the gas-phase ion-pair formation e⁻ + AlH2(OH) → AlH2⁺ + OH⁻ + e⁻ by CCSD(T)//ωB97X-D3(BJ) (remark: not checked against measurements) -> thermochemical threshold E_th(0 K) 10.90 eV
H-terminated Si(111) with one H per top-layer Si atom, etch step (*Si)2SiH2 + H(g) → (*Si)SiH3 + *Si• (H• breaking the Si-Si back bond; once the site has reacted with 1 H2), lateral cell area of 1.15 nm² by HSE06-D3(BJ)//r²SCAN+rVV10 with a CCSD(T) cluster correction (remark: not checked against measurements) -> E(product) − E(separated reactants) -1.23 eV
fluorine incorporated in place of oxygen in an amorphous oxide of In, Ga and Zn in the atomic ratio 2:2:1, for E_F at the conduction band minimum and ½F2 and ½O2 reservoirs, at the oxygen site formerly bound to indium at 2.05, 2.07 and 2.14 Å by r2SCAN meta-GGA (remark: a learned potential made the glass; not checked against measurements; one site in one model) -> formation energy at charge +1 -1.20 eV
Ga2O3 in the amorphous state, O atom (bonded to 3 Ga; 2.67 Å from the defect) at an O vacancy holding one H (charge -1; as H on metal; the missing O was bonded to 4 Ga; nearest metals Ga at 1.2 Å, Ga at 1.5 Å, Ga at 3.2 Å, Ga at 3.4 Å and Ga at 3.4 Å) by r2SCAN meta-GGA (remark: such values missed their lab check; a learned potential made the glass; metals trap two of the electrons, and in HSE06 such forms are almost never as stable as charge +1) -> ¹⁷O C_Q 7.40 MHz, quadrupolar asymmetry 0.14
transition state in the aqueous cleavage of the In-O bond of In(OH)2(H2O)-OZn(OH)(H2O)2 (a cluster model of an oxide of In, Ga, Zn or Sn, such as IGZO or ITO) by OH⁻, 3 further explicit waters, etchant at 1 mol/L, hydrolysis; at this point: In-O breaks by B3LYP-D4/C-PCM -> In–O_LG distance (LG: leaving group) 3.021 Å, absolute value of the imaginary frequency 101 cm^-1
Ag [Fm-3m, no. 225], free-standing 1.03 nm diameter [110] nanowire, 14 atoms per unit cell, T = 300 K, transport along the wire axis by PBEsol on rescaled r²SCAN geometries (remark: not checked against measurements) -> ballistic conductance at E − E_F = -0.2 eV 9.83 G₀, ballistic conductance at E − E_F = -0.1 eV 9.97 G₀, ballistic conductance at E − E_F = +0.1 eV 9.84 G₀, ballistic conductance at E − E_F = +0.2 eV 10.3 G₀
Y-doped wurtzite Al0.67Sc0.33N with Y on 8.33% of cation sites, unstressed single-domain crystal, disorder represented by a single Al28Sc16Y4N48 quasirandom cell by DFT (PBEsol) (remark: not checked against measurements) -> C11 265 GPa, C12 147 GPa, C13 131 GPa, C33 172 GPa, C44 92 GPa
fluorinated rutile SnO2(110) with 4.7 terminal F/nm² and 4.7 bridging F/nm², plus 4.7 adsorbed HF/nm², lateral cell area of 1.29 nm² by r²SCAN+rVV10 (remark: a rebuilt layer, which a real surface needn't reach; from a provisional projection; sensitive to the slab's thickness) -> average F–H ICOHP of added F bonded to 1 H -8.51 eV, ⟨ICOBI⟩(F–H), added F, CN_H = 1 0.58
amorphous InGaZnO_x (In/Ga/Zn molar ratio 5/1/6), O atom (bonded to 2 In, 1 Ga and 1 Zn; 3.80 Å from the defect) at interstitial H (charge -1; as H on metal; nearest metals In at 2.1 Å, In at 2.2 Å, In at 2.2 Å, In at 2.9 Å and Zn at 2.9 Å) by r2SCAN meta-GGA (remark: such values missed their lab check; a learned potential made the glass; usually not the lowest form at this charge) -> ¹⁷O C_Q 1.10 MHz, quadrupolar asymmetry 0.15
gaseous CrO(OH), name: hydroxooxochromium by ωB97X-D3(BJ) -> vibrational zero-point energy 0.424 eV
amorphous In-Ga-Zn oxide (In:Ga:Zn = 2:1:1), Ga atom (bonded to 4 O; 2.76 Å from the defect) at an O vacancy (charge 0; the missing O was bonded to 2 Ga and 1 Zn; nearest metals Ga at 1.4 Å, Ga at 1.5 Å, Zn at 2.1 Å, Ga at 2.8 Å and Ga at 3.7 Å) by HSE06 on r²SCAN geometries (remark: such values missed their lab check; a learned potential made the glass) -> gallium-71 quadrupolar coupling C_Q 16.1 MHz
Sc-doped wurtzite AlN with Sc on 16.7% of cation sites, (0001) film, biaxial strain ε = +3%, one quasi-random cation arrangement in an Al40Sc8N48 cell by r2SCAN meta-GGA (remark: the same calculation in r2SCAN+rVV10 missed its lab check) -> ion-clamped dielectric constant perpendicular to c 4.65, high-frequency dielectric constant parallel to the c axis 4.87
hexafluorobutadiene adsorbed on bare anatase TiO2(101), coverage 0.86 per nm², reacted: 2 of its F on 1 Ti, rearranged, and in the adsorbate 1 C-C bond formed by r²SCAN+rVV10 (remark: not checked against measurements; other products may be lower) -> E_ads for reactive adsorption from the gas phase (negative if exothermic) -1.10 eV
wurtzite CdS, interstitial Fe by HSE06 hybrid DFT (remark: a lower state may be missing; this method missed its lab check on levels) -> zero-phonon energy for hole capture at a centre of charge +1 1.52 eV, Franck–Condon relaxation energy on hole trapping by the +1 charge state 0.66 eV, mean phonon energy E_ph for capture of a hole by the +1 charge state 25 meV, lower bound on the HR factor for hole capture at charge +1 26.3, classical energy barrier for hole capture by multiphonon emission at charge +1 0.28 eV, luminescence band maximum for radiative capture of a hole by the defect with charge +1 0.86 eV
O vacancy plus added NH near the interface between amorphous HfO2 and the amorphous In2O3 beneath it, z = 1.3 Å into amorphous In2O3, with z = 0 at interface 1 by HSE06 hybrid DFT (remark: one site in one model; a nearby site is lower; a lower state of another sort isn't counted; a lower structure may be missing; not checked against measurements) -> binding energy relative to an isolated NH radical (positive if bound) with the Fermi level at the conduction band minimum of amorphous In2O3 1.83 eV
polar orthorhombic (Pca21) HfO2 with uncompensated vacancies on 4.69% of the O sites, stress-free, Hf32O61 cell by r²SCAN+rVV10 -> average Born effective charge of Hf 5.09 e, average Born effective charge of O -2.67 e